{"compound": "adsorbate-free Cu (111) facet", "system": "Br atom (in Br2Ge; bonded to Ge, and to 3 Cu of the surface; one of 2 alike) of reacted GeBr4 (split into Br2Ge (on Cu) and 2 × Br (on Cu)), surface coverage 1.14 nm⁻²", "method": "PBEsol ΔSCF on r2SCAN+rVV10 geometries", "remark": "not checked against measurements; other products may be lower", "Br 3d5/2 core-electron binding energy shift (ΔCEBE) relative to Br bound to Ge in an isolated GeBr4 molecule once the adsorbate-free substrate's work function is added [eV]": -2.49}